Calculated properties

At the HSE06 hybrid DFT level, WCo3Al2 [P4/mmm] (remark: doubtful: it includes the strain energy of another functional's geometry) shows a formation energy of -0.1 eV per atom.